DFT results

Al₆Te₂SSe₃, 2D slab by PET-MAD-S 1.6+D3(BJ) (machine-learned potential) (remark: doubtful: the cell and its end members may not have kept one structure) => energy of mixing from Al2TeSe and Al2SSe as such sheets -9.752 meV/atom